| Compound | Symmetry | System | Method | Remark | Isotropic hyperfine coupling constant of ⁶⁷Zn [MHz] | ⁶⁷Zn anisotropic hyperfine constant b (A∥ = a + 2b) [MHz] |
|---|---|---|---|---|---|---|
| zinc-blende SiGe | - | Zn_Si center, an ordered alloy, charge -1, spin 1/2, about Cs symmetry, nucleus: Zn with 4 Ge at 2.38 to 2.50 Å, part of the defect, 2.5 Å from the atom with the most spin | PBEsol on HSE06 geometries | probably depends on the cell's size; the isotropic part lacks core polarization | -1.45 | 5.01 |
| beta-Ga2O3 | C2/m, no. 12 | (V_O + Zn_Ga) complex, charge 0, spin 1/2, on the O site with 3 Ga at a mean 1.91 Å and the Ga site with 6 O at a mean 2.00 Å, about C1 symmetry, nucleus: Zn with 5 O at 1.96 to 2.16 Å, part of the defect, 3.38 Å from the atom with the most spin | DD-PBE0 on HSE06 geometries | this charge is never the stable one; the isotropic part lacks core polarization | 10.2 | 2.06 |
| ZnGaInO4 | P2/m, no. 10 | Re_Ga center, Ga and Zn ordered in rows, charge +2, spin 1, about Cs symmetry, nucleus: Zn with 4 O at 1.93 to 2.07 Å, 3.29 Å from the atom with the most spin, mean of 2 alike | r²SCAN on HSE06 geometries | the isotropic part lacks core polarization | 6.90 | 0.25 |
| Ge | - | Zn_i center, at the measured lattice, charge +1, spin 1/2, about Td symmetry, nucleus: Zn with 10 Ge at 2.56 to 2.88 Å, part of the defect and with the most spin | DD-PBE0 on HSE06 geometries | probably depends on the cell's size; the isotropic part lacks core polarization | 759 | 0.00 |
| C | Fd-3m | Zn on C's site, charge -1, spin 1/2, about C3v symmetry, nucleus: Zn with 4 C at 1.78 to 1.85 Å, part of the defect, 1.85 Å from the atom with the most spin | PBEsol on HSE06 geometries | a mean over unlike nuclei or directions; the isotropic part lacks core polarization | -2.52 | 26.0 |
| ZnO | - | (Li_Zn + Ag_Zn) complex, charge 0, spin 1, about Cs symmetry, nucleus: Zn with 4 O at 1.92 to 2.01 Å, 3.34 Å from the atom with the most spin, mean of 2 alike | PBEsol on HSE06 geometries | the isotropic part lacks core polarization | -3.65 | -0.67 |
| α-Al2O3 | R-3c | Mg on Al's site next to Zn on Al's site, charge -1, spin 1/2, about C1 symmetry, nucleus: Zn with 6 O at 1.92 to 2.13 Å, part of the defect, 2.08 Å from the atom with the most spin | r²SCAN on HSE06 geometries | HSE06, which gave the structure, may spread the hole too far; the isotropic part lacks core polarization | -45.3 | 15.8 |
| rutile SnO2 | P42/mnm, no. 136 | (Zn_Sn + Ta_Sn) complex, charge +1, spin 1, about C1 symmetry, nucleus: Zn with 4 O at 1.94 to 2.22 Å, part of the defect, 2.31 Å from the atom with the most spin | DD-PBE0 on HSE06 geometries | the isotropic part lacks core polarization | -6.81 | 0.36 |
| 3C-SiC | F-43m, no. 216 | Zn_Si center, 3C polytype, charge -1, spin 1/2, about C3v symmetry, nucleus: Zn with 4 C at 2.01 to 2.19 Å, part of the defect, 2.19 Å from the atom with the most spin | r²SCAN on HSE06 geometries | the isotropic part lacks core polarization | -34.1 | 11.3 |
| AlN | - | (Zn_Al + Ti_Al) complex, charge -1, spin 1/2, about Cs symmetry, nucleus: Zn with 4 N at 2.00 to 2.05 Å, part of the defect, 2.95 Å from the atom with the most spin | DD-PBE0 on HSE06 geometries | the isotropic part lacks core polarization | -0.61 | -0.29 |
| MgO | - | Zn_Mg center, charge +1, spin 1/2, about D2h symmetry, nucleus: Zn with 6 O at 2.02 to 2.13 Å, part of the defect, 2.02 Å from the atom with the most spin | DD-PBE0 on HSE06 geometries | the isotropic part lacks core polarization | -94.4 | 14.8 |
| Si | - | (Ni_i + Zn_Si) complex, charge -1, spin 1/2, about Cs symmetry, nucleus: Zn with 4 Si at 2.31 to 2.52 Å and 1 Ni at 2.38 Å, part of the defect, 2.38 Å from the atom with the most spin | DFT-HSE06 | the isotropic part lacks core polarization | -3.48 | 6.35 |